Computed values

## bcc molybdenum
LDA results
average DOS within approximately ±0.4 eV of the Fermi level: 0.697 states/eV per atom